HSE06 run on Zn4S3Te (space group R3m, no. 160), substitutional Cl impurity at the Te site (Cl(Te)) (site 2 of 2), 1 in every 6 substituted finished: substitution energy E_sub = 0.5 eV
rMS-RPBEl run on CuSbS (space group Pnma, no. 62), substitutional Nb impurity at the Sb site (Nb(Sb)), 1 in every 8 substituted (remark: doubtful: it includes the strain energy of another functional's geometry) finished: substitution energy E_sub = 1.2 eV
r2SCAN run on In3Ga3As2Sb4 (space group P3m1), Cd substituting for In (site 1 of 3), 1 in 9 finished: substitution energy E_sub = 0.5 eV
LDA run on KICl₂ (space group P6₃/mmc, No. 194), Rb-on-K substitution, 1-in-8 replacement (remark: doubtful: it includes the strain energy of another functional's geometry) finished: substitution energy E_sub = 0.0 eV